Computed values

Task: estimate the WC result for the (010) surface of CrZrTaC3 [Imm2] (4.5 Å film) (remark: doubtful: it includes the strain energy of another functional's geometry).
Answer: surface formation energy 1.80 J m⁻²

Task: estimate the HSE06 hybrid DFT result for the (10-11) surface of Ta6Co7 [R-3m] (12.3 Å film) (remark: doubtful: it includes the strain energy of another functional's geometry).
Answer: surface formation energy 3.31 J m⁻²

Q: What does PET-OMAD-S (machine-learned potential) give for monoclinic Hg₃Zn₂Se₂Te₃ (0 1 0) [Cm, no. 8] (8.7 Å thick)?
A: The surface formation energy is 0.18 J m⁻².

Q: What does HSE06 hybrid DFT give for monoclinic MgHf₂S₄ (0 0 1) [C2/m, no. 12] (5.5 Å thick) (remark: doubtful: it includes the strain energy of another functional's geometry)?
A: The surface formation energy is 1.67 J m⁻².